{"formula": "Ga at the Mo/α-Al2O3 coincidence phase boundary, (110) plane of Mo against the Al-terminated (0001) plane of α-Al2O3", "case": "ground-state solute site, one solute per 0.77 nm² of interface, lattice-matched at 11:4 surface cells with a 7.1° twist, Al2O3 strained by 2.4% and -3.9%", "xc": "r2SCAN", "remark": "an idealized interface, with no sites tried inside the Al2O3", "shortest Ga-O distance from the solute [Å]": 1.91, "shortest Ga-Mo distance from the solute [Å]": 2.42, "shortest Ga-Al distance from the solute [Å]": 2.51, "Bader charge of the Ga solute [e]": -0.15, "Voronoi volume of the Ga solute [Å³]": 14.0}